the reaction Mo(NH3)(OH)* → Mo(H2O)(NH2)* on Mo/N-terminated β-Mo2N(001) by RPBE//rev-vdW-DF2 (remark: this method puts whole depositions too far uphill) → ΔEr (each adsorbed species calculated separately) 0.37 eV
bare tungsten(110), MoOCl4 adsorbed on a full inhibitor layer of butanal (bound by butanal → C4H7O* + ½ H2; 4.0 per nm²), less one molecule per cell,, 1.48 nm² cell by r2SCAN+rVV10 → shortest distance from the molecule's Mo to an inhibitor's O 2.43 Å, shortest chlorine–tungsten distance, from the molecule to the surface 2.43 Å, shortest oxygen–tungsten distance, from the molecule to the surface 1.93 Å, elevation of the precursor's Mo above the highest non-hydrogen atom of the undisturbed layer -1.2 Å, net Bader charge on the adsorbed molecule -1.28 e
a-In–Ga–Zn–O with cation ratio In:Ga:Zn = 1:3:2, Ga atom (with a share of the trapped electrons; neighbours O at 1.80, 1.86 and 1.96 Å; nearest metal Ga at 2.47 Å; 1.45 Å from the defect) at an O vacancy (charge 0; the missing O was bonded to 3 Ga; nearest metals Ga at 1.4 Å, Ga at 1.7 Å, Ga at 2.1 Å, Ga at 3.5 Å and Ga at 3.5 Å) by LAK ΔSCF on r2SCAN geometries (remark: not checked against measurements; a learned potential made the glass) → Ga 2p XPS binding energy shift vs. the mean over Ga atoms in the defect-free film -0.63 eV
TiN(100) (clean surface), reaction [CH3S]* + MoCl5 → Cl* + [CH3S]MoCl4* at a full inhibitor layer of methanethiol (bound by MeSH → CH3S* + ½ H2; 6.2 per nm²), less one molecule per cell,, 1.78 nm² cell, gas at 10 Pa by transition-state theory on optB88-vdW//r2SCAN+rVV10 (remark: not checked against measurements; from a constrained structure, not a true saddle; in the adsorbed product the ligand only bridges to the surface; its electronic state is in doubt; the adsorbed precursor is ionized, so this holds only at about one per cell; the product can fall back, so it assumes a further step that takes 1 s; the top may be a constrained point on the way into the layer; with estimated vibrations) → log10 of the net rate per site in s⁻¹ at 250 °C, ignoring competing reactions 3.8, log10 of the net rate per site in s⁻¹ at 400 °C, ignoring competing reactions -0.2, log10 of the net rate per site in s⁻¹ at 550 °C, ignoring competing reactions -2.8
gas-phase reaction CH2NH → CHNH + H by optB88-vdW//PBE0-D3(BJ) (remark: not checked against measurements) → molar enthalpy of reaction at 298 K 387.8 kJ mol⁻¹
amorphous Si3N4 with 4.3 NH2 and 4.3 NH per nm², reaction N-H* + SiCl4 → N-SiCl3* + HCl, 1.16 nm² cell, gas at 10 Pa by transition-state theory on ωB97M-V//r2SCAN+rVV10 (remark: r2SCAN+rVV10 missed its lab check on sticking probabilities; its edge-sharing tetrahedra may be unusually reactive; one patch of a glass that a learned potential made; the adsorbed by-product has given its proton to another atom; the slab has a lower form) → log10 of the reverse rate constant in s⁻¹ at 250 °C -1.9
gaseous Ni(CO)3(PH3), name: tricarbonyl(phosphine)nickel by ωB97X-D3(BJ) → Hirshfeld charge on Ni -0.11 e, sum of the C and O Hirshfeld charges in each carbonyl ligand -0.02 e, Hirshfeld partial charge on the phosphine ligand 0.18 e
cubic tantalum metal in No. 229, free-standing wire, 0.75 nm across and running along [111],, 7 atoms per repeat, 300 K, current along the wire by RPBE on rescaled r2SCAN geometries (remark: not checked against measurements; functionals differ widely on its moments) → G_ball 8.80 G₀, ballistic conductance per unit cross-sectional area 1.51 ×10¹⁵ S/m², conductance per unit cross section relative to bulk in the ballistic limit 0.896, conductivity ratio σ/σ_bulk assuming equal, constant relaxation times 0.692
a-In–Ga–Zn–O with cation ratio In:Ga:Zn = 2:1:3, In atom (neighbours O at 2.11, 2.23, 2.24, 2.25 and 2.62 Å; H at 1.73 Å; nearest metal Ga at 3.12 Å; 1.73 Å from the defect) at interstitial H (charge -1; as H on metal; nearest metals In at 1.7 Å, Ga at 2.6 Å, Zn at 2.7 Å, Ga at 2.8 Å and Zn at 3.1 Å) by LAK ΔSCF on r2SCAN geometries (remark: not checked against measurements; a learned potential made the glass; usually not the lowest form at this charge; includes a lasting rearrangement of the glass; without the cell's charged background, about 0.2 eV higher per unit of positive charge) → In 3d XPS binding energy shift vs. the mean over In atoms in the defect-free film -0.07 eV
tricarbonyl(1,3-cyclohexadiene)ruthenium adsorbed on dried amorphous SiO2, with strained, exposed Si and 1.4 free OH per nm², coverage 0.69 per nm², intact by RPBE-D3//r2SCAN+rVV10 (remark: the same calculation in r2SCAN+rVV10 missed its lab check; one small patch, and a learned potential made the glass; the surface is metastable, as it has a lower form) → adsorption energy, defined as E(adsorbate/surface) − E(surface) − E(free adsorbate) -0.76 eV
an extra N atom in amorphous Ta36Si14N50, in one cell, at the highest saddle of the easiest endless path, with nearby atoms Ta 1.89, Ta 1.99, Ta 2.23 Å away, without zero-point energy by PBEsol on rescaled r2SCAN geometries (remark: not checked against measurements; a saddle's energy may be too low, if the glass itself settled; exchange with the host's own atoms wasn't searched, and may be easier; for H in metallic glasses such barriers are mostly above the measured ones; a learned potential made the glass) → activation energy Qp for permeation from gaseous N₂ on a per-atom basis 1.18 eV
hexagonal pentatitanium trisilicide in No. 193, 0.2 at.% excess Ti by PBEsol + transition-state theory with r2SCAN vibrations (remark: the same calculation in r2SCAN missed its lab check on diffusion in compounds; a lower path may exist) → activation energy for net-transport (non-tracer) diffusion of Ti along the c axis at 300 °C 2.53 eV, log10 D_Ti (cm²/s) at 100 °C, ∥ c, net transport, not tracer -35.3, log10 D_Ti (cm²/s) at 300 °C, ∥ c, net transport, not tracer -23.4, log10 D_Ti (cm²/s) at 400 °C, ∥ c, net transport, not tracer -20.1
aqueous-phase complexation of [BiF₄(H₂O)]⁻ with F⁻ yielding [BiF₅]²⁻ and H₂O by DLPNO-CCSD(T)/CBS//B3LYP-D4 plus ωB97M-V/SMD solvation with no outer waters (remark: the same calculation in ωB97M-V/SMD missed its lab check; the method's mean absolute error on like measurements is 9.5 log units) → log K for binding at 25 °C 9.0
GeH₄/a-Al₂O₃ (7.2 F nm⁻²), coverage 0.90 per nm², intact by r2SCAN+rVV10 (remark: not checked against measurements; one small patch, and a learned potential made the glass; the surface is metastable, as it has a lower form) → adsorption energy, defined as E(adsorbate/surface) − E(surface) − E(free adsorbate) -0.47 eV
Ge dangling bond (backed by three O) with added F near the interface of nitrided GeO2 on Ge(001), 5.1 Å into the amorphous GeO2 from interface 1 by HSE06 (remark: one site in one model) → M_tot (spin) for charge state 0 0.00 μ_B, d(F–Ge), shortest bond of the F atom, q = 0 1.713 Å, IAO-based partial atomic charge on F at total charge 0 -0.52 e
the reaction Al(N(CH3)2)2(Cp)* → Al(N(CH3)2)(Cp)* + N(CH3)2* on Al-terminated Al3Ti(110) by harmonic transition-state theory on rev-vdW-DF2 (remark: this method missed its lab check on barriers) → 200 °C forward rate constant, log10(k/s⁻¹) 9.0, 300 °C forward rate constant, log10(k/s⁻¹) 9.7, 400 °C forward rate constant, log10(k/s⁻¹) 10.2, log10(k_rev/s⁻¹) at 300 °C, per site at unit coverages 4.8, log10 of the probability of reaction per surface impingement from the gas at 300 °C 0.0